With r2SCAN+rVV10, we obtain for ordered SiTe0.5Se1.5 (P42nm, #102) a volume of 26 Å³ per atom.
With r2SCAN+rVV10, we obtain for LaPt2Ga4 (I4/mmm, #139) a volume of 20 Å³ per atom.
Calculations on the (201) surface of Hf3Zr3O10Se2 (Pc) with r2SCAN+rVV10 yield a surface energy of 1.5 J/m².
With r2SCAN, we obtain for UZrN2 (R-3m, #166) a mean surface energy of the equilibrium shape of 1.63 J/m², a share of the equilibrium shape on its main form of face of 90 %, a flatness of the equilibrium shape of 1, an elongation of the equilibrium shape of 1.06 and a formation energy of a 5 nm particle of -1.590 eV per atom.
Calculations on the (100) surface of UHf3C4 (Cmmm) with RPBE yield an adsorption energy of N by RPBE of -0.85 eV.
Calculations on Ti2CdSb3 (P-4m2, #115) with r2SCAN yield an energy of formation of -0.3 eV per atom.
Calculations on Pb11In6SnTe12I6 (Cm, #8) with r2SCAN+rVV10 yield a volume of 34 Å³ per atom.
With PBEsol, we obtain for Nb4SiS4 (I4/mcm) a net moment of 0.0 μB per atom.